| compound | space group | case | method | WF [eV] |
|---|---|---|---|---|
| InPtRhTi | I-4m2 | (101) surface plane, top layer a half layer of Rh, then Ti | r²SCAN | 4.06 |
| Ga3Hf2 | Fdd2 | (010) surface plane, top layer a half layer of Ga, then Hf | r²SCAN | 4.07 |